First-principles data

1. the reaction Mo((CH3)3CN)2Cl2* → Mo(CH3C(CH2)(CH3)N)((CH3)3CN)Cl2* + H* on Mo(110) precovered with 11.4 H per nm², 1.75 nm² cell: rev-vdW-DF2 C-H distance in the transition state (breaking bond) 1.57 Å, magnitude of the transition state's imaginary frequency (rigid slab) 947 cm-1, net Bader charge on the adsorbate in the transition state -1.80 e, zero-point correction to the forward barrier -0.17 eV